Task: estimate the GGA-PBE result for Li2TaNbO6 (R3) (remark: doubtful: it includes the strain energy of another functional's geometry).
Answer: formation energy -2.61 eV per atom

Q: What does GGA-PBE give for SiSn (P-6m2)?
A: The volume is 27.5 Å³ per atom.

Q: What does PET-OMAD-S (machine-learned potential) give for Zn4GeSi3N8 (P-4) (-0.8% biaxial strain parallel to (110))?
A: The energy relative to the unstrained cell is 1.713 meV/atom and the mean in-plane stress, positive in tension is -3.291 GPa.

Q: What does SevenNet-0 (machine-learned potential) give for TiCoAl2 (I4/mmm)?
A: The lowest optical phonon at the zone centre (negative if imaginary) is -95.90 cm⁻¹.